DFT results

* LuNi2Ge2 in #139, after r2SCAN structural relaxation: PBEsol + Boltzmann transport with a constant relaxation time (remark: the same calculation in r2SCAN missed its lab check on Hall coefficients for a constant mean free path; the mean Hall coefficient's sign depends on the scattering that is assumed) 295 K ordinary Hall coeff. (low field, B along a, − for electrons, + for holes) 1.67 ×10⁻¹⁰ m³/C, ordinary Hall coefficient R0 in the low-field limit (T = 295 K, H ∥ c, negative for electrons) -1.12 ×10⁻¹⁰ m³/C, orientationally averaged weak-field ordinary Hall coefficient at 295 K 0.740 ×10⁻¹⁰ m³/C
* LaTiGe3 in P63/mmc, r2SCAN structure: r2SCAN+SOC + Boltzmann transport with a constant relaxation time (remark: the same calculation in r2SCAN missed its lab check on Hall coefficients for a constant mean free path; a component's sign depends on the scattering that is assumed) 295 K ordinary Hall coeff. (low field, B along a, − for electrons, + for holes) 1.16 ×10⁻¹⁰ m³/C, ordinary Hall coefficient R0 in the low-field limit (T = 295 K, H ∥ c, negative for electrons) -4.49 ×10⁻¹⁰ m³/C, orientationally averaged weak-field ordinary Hall coefficient at 295 K -0.724 ×10⁻¹⁰ m³/C
* SrAg2Si2 in #139, after r2SCAN structural relaxation: r2SCAN+SOC + Boltzmann transport with a constant relaxation time (remark: the same calculation in r2SCAN missed its lab check on Hall coefficients for a constant mean free path; a component's sign depends on the scattering that is assumed) 295 K ordinary Hall coeff. (low field, B along a, − for electrons, + for holes) -0.891 ×10⁻¹⁰ m³/C, ordinary Hall coefficient R0 in the low-field limit (T = 295 K, H ∥ c, negative for electrons) -0.317 ×10⁻¹⁰ m³/C, orientationally averaged weak-field ordinary Hall coefficient at 295 K -0.700 ×10⁻¹⁰ m³/C
* MgNi3B2 in #181, after r2SCAN structural relaxation: PBEsol + Boltzmann transport with a constant mean free path (remark: the same calculation in r2SCAN missed its lab check; so anisotropic that a polycrystal's value can lie far from the mean) 295 K ordinary Hall coeff. (low field, B along a, − for electrons, + for holes) 21.7 ×10⁻¹⁰ m³/C, ordinary Hall coefficient R0 in the low-field limit (T = 295 K, H ∥ c, negative for electrons) -3.77 ×10⁻¹⁰ m³/C, orientationally averaged weak-field ordinary Hall coefficient at 295 K 13.2 ×10⁻¹⁰ m³/C
* LaCuAl3 in #107, after r2SCAN structural relaxation: HSE06 + Boltzmann transport with a constant relaxation time (remark: the same calculation in r2SCAN missed its lab check on Hall coefficients for a constant mean free path) 295 K ordinary Hall coeff. (low field, B along a, − for electrons, + for holes) 1.96 ×10⁻¹⁰ m³/C, ordinary Hall coefficient R0 in the low-field limit (T = 295 K, H ∥ c, negative for electrons) 0.508 ×10⁻¹⁰ m³/C, orientationally averaged weak-field ordinary Hall coefficient at 295 K 1.47 ×10⁻¹⁰ m³/C
* SrHg2 in #191, after r2SCAN structural relaxation: r2SCAN + Boltzmann transport with a constant mean free path (remark: this method missed its lab check; the lattice has imaginary phonons at 295 K in one or more functionals; a component's sign depends on the scattering that is assumed) 295 K ordinary Hall coeff. (low field, B along a, − for electrons, + for holes) -0.662 ×10⁻¹⁰ m³/C, ordinary Hall coefficient R0 in the low-field limit (T = 295 K, H ∥ c, negative for electrons) 7.98 ×10⁻¹⁰ m³/C, orientationally averaged weak-field ordinary Hall coefficient at 295 K 2.22 ×10⁻¹⁰ m³/C
* LuHCl in #166, after r2SCAN structural relaxation: PBEsol + Boltzmann transport with a constant mean free path (remark: the same calculation in r2SCAN missed its lab check; without dispersion, so weakly bound layers or chains may lie too far apart; a component's sign depends on the scattering that is assumed; so anisotropic that a polycrystal's value can lie far from the mean; numerically unsure, as it hardly conducts in one direction) 295 K ordinary Hall coeff. (low field, B along a, − for electrons, + for holes) -56.7 ×10⁻¹⁰ m³/C, ordinary Hall coefficient R0 in the low-field limit (T = 295 K, H ∥ c, negative for electrons) -22.3 ×10⁻¹⁰ m³/C, orientationally averaged weak-field ordinary Hall coefficient at 295 K -45.3 ×10⁻¹⁰ m³/C
* Nb5B6 in #65, crystal structure from r2SCAN, cell edges a, c, b in order of increasing length: HSE06 + Boltzmann transport with a constant relaxation time (remark: the same calculation in r2SCAN missed its lab check on Hall coefficients for a constant mean free path) 295 K ordinary Hall coeff. (low field, B along a, − for electrons, + for holes) -6.49 ×10⁻¹⁰ m³/C, ordinary Hall coefficient R0 at 295 K in a weak field parallel to b (negative for electron-like carriers) -2.75 ×10⁻¹⁰ m³/C, ordinary Hall coefficient R0 in the low-field limit (T = 295 K, H ∥ c, negative for electrons) -1.06 ×10⁻¹⁰ m³/C, orientationally averaged weak-field ordinary Hall coefficient at 295 K -3.44 ×10⁻¹⁰ m³/C
* hexagonal Nb5Ge3, after r2SCAN structural relaxation: r2SCAN+SOC + Boltzmann transport with a constant mean free path (remark: the same calculation in r2SCAN missed its lab check; the mean Hall coefficient's sign depends on the scattering that is assumed) 295 K ordinary Hall coeff. (low field, B along a, − for electrons, + for holes) 9.56 ×10⁻¹⁰ m³/C, ordinary Hall coefficient R0 in the low-field limit (T = 295 K, H ∥ c, negative for electrons) -8.82 ×10⁻¹⁰ m³/C, orientationally averaged weak-field ordinary Hall coefficient at 295 K 3.43 ×10⁻¹⁰ m³/C
* cubic Laves phase LaNi2, after r2SCAN structural relaxation: PBEsol + Boltzmann transport with a constant relaxation time (remark: the same calculation in r2SCAN missed its lab check on Hall coefficients for a constant mean free path) initial slope dρ_H/dB of the ordinary Hall resistivity at 295 K (negative if electron-like) 3.06 ×10⁻¹⁰ m³/C
* shandite-type Rh3Pb2Se2, after r2SCAN structural relaxation: r2SCAN+SOC + Boltzmann transport with a constant mean free path (remark: the same calculation in r2SCAN missed its lab check; the mean Hall coefficient's sign depends on the scattering that is assumed) 295 K ordinary Hall coeff. (low field, B along a, − for electrons, + for holes) -3.16 ×10⁻¹⁰ m³/C, ordinary Hall coefficient R0 in the low-field limit (T = 295 K, H ∥ c, negative for electrons) 0.480 ×10⁻¹⁰ m³/C, orientationally averaged weak-field ordinary Hall coefficient at 295 K -1.95 ×10⁻¹⁰ m³/C
* Nb4CoP in P4/mcc, r2SCAN structure: LAK + Boltzmann transport with a constant relaxation time (remark: the same calculation in r2SCAN missed its lab check on Hall coefficients for a constant mean free path; the mean Hall coefficient's sign depends on the scattering that is assumed) 295 K ordinary Hall coeff. (low field, B along a, − for electrons, + for holes) -13.2 ×10⁻¹⁰ m³/C, ordinary Hall coefficient R0 in the low-field limit (T = 295 K, H ∥ c, negative for electrons) -4.53 ×10⁻¹⁰ m³/C, orientationally averaged weak-field ordinary Hall coefficient at 295 K -10.3 ×10⁻¹⁰ m³/C
* ScRh3C in #221, after r2SCAN structural relaxation: LAK + Boltzmann transport with a constant mean free path (remark: the same calculation in r2SCAN missed its lab check; its Fermi surface is small, so slight doping could change this greatly) initial slope dρ_H/dB of the ordinary Hall resistivity at 295 K (negative if electron-like) -4.31 ×10⁻¹⁰ m³/C
* ScCu4In in F-43m, r2SCAN structure: LAK + Boltzmann transport with a constant relaxation time (remark: the same calculation in r2SCAN missed its lab check on Hall coefficients for a constant mean free path; the mean Hall coefficient's sign depends on the scattering that is assumed) initial slope dρ_H/dB of the ordinary Hall resistivity at 295 K (negative if electron-like) -125 ×10⁻¹⁰ m³/C
* Chevrel-phase NaMo6Se8, after r2SCAN structural relaxation: HSE06 + Boltzmann transport with a constant mean free path (remark: the same calculation in r2SCAN missed its lab check) 295 K ordinary Hall coeff. (low field, B along a, − for electrons, + for holes) 17.0 ×10⁻¹⁰ m³/C, ordinary Hall coefficient R0 in the low-field limit (T = 295 K, H ∥ c, negative for electrons) 12.0 ×10⁻¹⁰ m³/C, orientationally averaged weak-field ordinary Hall coefficient at 295 K 15.3 ×10⁻¹⁰ m³/C
* tetragonal Mo5Si3 in #140, after r2SCAN structural relaxation: LAK + Boltzmann transport with a constant relaxation time (remark: the same calculation in r2SCAN missed its lab check on Hall coefficients for a constant mean free path) 295 K ordinary Hall coeff. (low field, B along a, − for electrons, + for holes) -1.11 ×10⁻¹⁰ m³/C, ordinary Hall coefficient R0 in the low-field limit (T = 295 K, H ∥ c, negative for electrons) 2.82 ×10⁻¹⁰ m³/C, orientationally averaged weak-field ordinary Hall coefficient at 295 K 0.202 ×10⁻¹⁰ m³/C